DFT results

Task: estimate the rev-vdW-DF2 result for the reaction cyclo[CH2CH2CH2CH2CH]* → cyclo[CH2CH2CH2CHCH]* + H* on Co/Si-terminated CoSi2(110).
Answer: stretched C-H bond length in the TS geometry (bond breaking) 1.55 Å, ν_imag of the transition state (magnitude, slab frozen) 728 1/cm, net atomic Bader charges summed over the adsorbate in the transition state -0.26 e and zero-point energy correction to the forward activation energy -0.12 eV

Q: What does r2SCAN+rVV10 give for atomic Cl on β-Si3N4(10-10) with NH2 and NH groups at 4.5 and 4.5 per nm² respectively (adsorbate loading of 0.76 per nm²)?
A: The Bader net charge on the adsorbed molecule or its fragments is -0.82 e, the vacuum-level change caused by the adsorbate is 1.03 eV and the modulus of the adsorbate's Hirshfeld-projected spin magnetic moment is 0.00 μ_B.

Task: estimate the ωB97X-D3(BJ) result for gaseous Sn(NMe2)2⁺ (doublet, cation of: bis(dimethylamido)tin).
Answer: distance from the Sn centre to the nearest ligand N atom 1.980 Å, longest centre–ligand distance r_max(Sn–N) 2.277 Å and N–Sn–N interatomic angle 92 degrees

Task: estimate the DFT-PBEsol result for 2-atom Au cluster on the W(110) surface (prior to any reaction with the substrate) (remark: the same calculation in r2SCAN+rVV10 missed its lab check).
Answer: energy of the heaped or upright form less the flat-lying form 2.05 eV

Q: What does DFT-r2SCAN give for an O vacancy with added H near the interface of orthorhombic Hf0.5Zr0.5O2(100) on amorphous SiO2 (within orthorhombic-phase Hf0.5Zr0.5O2 at a distance of 0.3 Å from interface 1) (remark: one site in one model; not checked against measurements)?
A: The H binding energy at fixed charge state q = +1 (free-atom reference, positive = bound) is 3.61 eV and the H binding energy at fixed charge state q = 0 (free-atom reference, positive = bound) is 1.72 eV.

Q: What does HSE06 band edges on the r2SCAN+rVV10 line-up give for a short-circuited LaNiO3(001)/Hf0.5Zr0.5O2(001)/LaNiO3(001) capacitor with a polar Pca2_1 film and LaO-terminated electrodes (8 cation planes thick, ordered alloy, cubic perovskite LaNiO3 strained to fit the film, abrupt single-domain model, polarization counted from cubic fluorite) (remark: this method missed its lab check; the electrode is strained by up to 6.2%; an electrode reconstructed)?
A: The conduction-band offset from the electrode Fermi level (P away from the interface) is 3.36 eV, the conduction-band offset from the electrode Fermi level (P toward the interface) is 3.03 eV, the p-type SBH (polarization away from the interface) is 2.38 eV and the hole SBH at the interface on the head side of the polarization vector is 2.70 eV.

Task: estimate the RPBE//rev-vdW-DF2 result for the Langmuir–Hinshelwood reaction of Ru(acac)2 with atomic oxygen to give Ru(CH3C(O)CHC(CH2)O)(acac)* and OH* on the Ru(10-11) facet (acac: acetylacetonate).
Answer: barrier height from the separately adsorbed reactants 1.28 eV

Task: estimate the PBE0-D3(BJ) result for the gas-phase reaction Al(hfac)Cl2 → Al(CF3)Cl2 + CF3C(O)CHCO (hfac: hexafluoroacetylacetonate) (remark: not checked against measurements).
Answer: ΔrH(298 K) 356.9 kJ/mol and reaction entropy change, ΔSr, at 298 K and 1 bar 241 J/(mol K)

Task: estimate the DFT-HSE06 result for the hydrogen-hydrogen pair (H_i–H_i) in A-La2O3 (charge -1, spin 1/2, about C2 symmetry, nucleus: O with 4 La at 2.30 to 2.43 Å and 2 H at 2.46 to 2.55 Å, 2.46 Å from the atom with the most spin, mean of 2 alike) (remark: this charge is never the stable one).
Answer: smallest-magnitude principal value of the ¹⁷O hyperfine tensor -3.10 MHz, ¹⁷O A-tensor eigenvalue of intermediate magnitude -3.26 MHz, oxygen-17 hyperfine interaction tensor eigenvalue farthest from zero -30.6 MHz and core-polarisation term of the isotropic ¹⁷O HFCC 7.74 MHz

Q: What does DFT-r2SCAN give for an O atom (bonded to 2 Ga and 1 Zn; 3.91 Å from the defect) at interstitial H (charge +1; as a hydroxyl; nearest metals Zn at 2.3 Å, In at 2.5 Å, Zn at 2.6 Å, In at 2.6 Å and In at 2.8 Å) in amorphous In-Ga-Zn oxide (In:Ga:Zn = 2:2:1) (remark: not checked against measurements; a learned potential made the glass; without the cell's charged background, about 0.2 eV higher per unit of positive charge; with the core hole its sign may differ)?
A: The O 1s binding energy shift in the initial-state approximation, relative to the O mean in the pristine film is 0.09 eV and the initial-state O 1s core-level shift (CLS) from the same atom's binding energy in the pristine structure is 0.17 eV.

Q: What does transition-state theory on ωB97M-V//r2SCAN+rVV10 give for methoxo(methyl)bis(methylcyclopentadienyl)hafnium adsorbed on a full inhibitor layer of acetic acid (bound by AcOH + OH* → C2H3O2* + H2O; 6.7 per nm²), less one molecule per cell, on amorphous HfO2 with 6.7 OH per nm² (1.19 nm² cell, gas at 10 Pa) (remark: not checked against measurements; one patch of a glass that a learned potential made; with estimated vibrations)?
A: The log10 of the equilibrium fractional coverage by the intact molecule at 250 °C, ignoring reactions is -7.3.

Q: What does ωB97X-D3(BJ) give for an intermediate of the gas-phase ligand exchange Ir(Me-amd)(CO)2 + BH3 → IrH(CO)2 + BH2N(C(CH3)(NCH3))(CH3) (singlet, with both the old and the new bonds; Me-amd: N,N'-dimethylacetamidinate)?
A: The B–N distance (bond formed in the reaction) is 1.51 Å and the B-N MBO (bond formed on reaction) is 0.96.

Task: estimate the scalar-relativistic Hartree-Fock result for an isolated neutral C–Pd atom pair (lowest-energy electronic solution found, vs. two non-interacting atoms) (remark: not checked against measurements).
Answer: two-body interaction energy at 1 Å separation 31.33 eV, two-body interaction energy at 1.1 Å separation 17.55 eV, two-body interaction energy at 1.2 Å separation 9.629 eV, two-body interaction energy at 1.3 Å separation 5.038 eV, two-body interaction energy at 1.4 Å separation 2.405 eV and two-body interaction energy at 1.5 Å separation 0.914 eV

Q: What does transition-state theory on rev-vdW-DF2//r2SCAN+rVV10 give for the reaction Hf(OtBu)4 → C16H35HfO4* + H* (by C-H scission; Hf(OtBu)4 = tetrakis(tert-butoxo)hafnium) at a full inhibitor layer of ethanol (bound by EtOH → C2H5O* + ½ H2; 4.7 per nm²) on Cu (111), bare (1.48 nm² supercell, gas pressure 10 Pa) (remark: not checked against measurements; an unconfirmed saddle; the inhibitors move aside, over an unknown barrier; with estimated vibrations)?
A: The Ea(from adsorbed state, 250 °C) in the Arrhenius rate law is 1.64 eV, the base-10 logarithm of the unimolecular rate constant from the adsorbed state in s⁻¹ at 250 °C is -4.2, the log10(k_rev/s⁻¹) at 250 °C is 8.9 and the log10 of the reaction probability per surface collision at 250 °C is -19.1.

Q: What does rev-vdW-DF2 give for the reaction Al(CH3)(Cp)* → Al(Cp)* + CH3* on Al-terminated RuAl(100) (remark: this method puts whole depositions too far uphill)?
A: The reaction energy for separately adsorbed reactants and products is 0.49 eV.

Q: What does DFT-PBEsol give for the band of the Si-O stretch of OH bonded to Si (mixed with the motion of the slab's own bonds; one mode per cell) at the reacting site after the step O-H* + SiPh(OMe)3 → O-SiPh(OMe)2* + MeOH on amorphous SiO2 with 4.1 OH per nm² (1.5 nm² cell) (remark: such values missed their lab check in r2SCAN+rVV10; one small patch, and a learned potential made the glass; the product may have lower forms)?
A: The harmonic vibrational wavenumber ν̃ is 951 1/cm.